Computed values

yttrium tetraboride [P4/mbm] was studied in r2SCAN, where its calculated VBM–CBM gap equals 0.00 eV. In experiments on it, the band gap is 0 eV (tetragonal, a metal, no gap).

Sc3Pd12Sn [P4/mmm] was studied in r2SCAN, where its calculated VBM–CBM gap equals 0.00 eV.

Within HSE06, a configurationally random alloy of LuV0.25Cr0.75O3 [Pnma] is found to have a calculated VBM–CBM gap of 3.05 eV.

Within HSE06, a random alloy of Gd0.75Er0.25VO4 [I41/amd] (remark: 4f levels left out) is found to have a calculated VBM–CBM gap of 4.51 eV.

A random alloy of Ga1.9Al0.1Se3 [Cc] was studied in HSE06, where its calculated VBM–CBM gap equals 2.14 eV.

Within r2SCAN, kesterite Ag2ZnSiSe4 is found to have a calculated VBM–CBM gap of 1.40 eV.

Within r2SCAN+rVV10, silver carbonate [C2/c] is found to have a calculated VBM–CBM gap of 0.91 eV. Measurements on Ag2CO3 (monoclinic, P21/m) find a band gap of 2.5 eV.

Within HSE06, a configurationally random alloy of Ca2RuSbO7 [Fd-3m] is found to have a calculated VBM–CBM gap of 0.91 eV.

Within r2SCAN, CuGePS [R3m] is found to have a calculated VBM–CBM gap of 0.00 eV.

Within HSE06, a configurationally random alloy of ZnGe(As0.75P0.25)2 [I-42d] is found to have a calculated VBM–CBM gap of 1.34 eV.

A configurationally random alloy of InAlP (In fraction 0.754) [F-43m] was studied in HSE06, where its calculated VBM–CBM gap equals 2.00 eV.

Within HSE06, a configurationally random alloy of VNbO5 [C2/c] is found to have a calculated VBM–CBM gap of 3.09 eV.

Zn2TeSe [I-42d] was studied in r2SCAN+rVV10, where its calculated VBM–CBM gap equals 1.77 eV. Experimentally, ZnSe0.5Te0.5 (alloy, F-43m) has a band gap of 2.12 eV.

Within HSE06, a configurationally random alloy of HgZnSe (Hg fraction 0.257) [F-43m] is found to have a calculated VBM–CBM gap of 1.60 eV.

MgSn(BO3)2 [R-3] was studied in r2SCAN, where its calculated VBM–CBM gap equals 4.68 eV.

Within HSE06, a configurationally random alloy of B0.875Al0.125N [P6_3/mmc] (remark: The cell didn't keep the structure that is given, since its atoms moved up to 1.1 Å from their sites, so its values are those of a distorted form) is found to have a calculated VBM–CBM gap of 4.97 eV.